Calculated properties

Task: estimate the r2SCAN result for CeCrP$_{2}$N$_{6}$ [C2/c, no. 15].
Answer: DOS at E$_{F}$ 0.20 per eV per atom

Q: What does r2SCAN give for Ni$_{6}$ZnGa [P4/mmm, no. 123]?
A: The DOS at E$_{F}$ is 0.60 per eV per atom.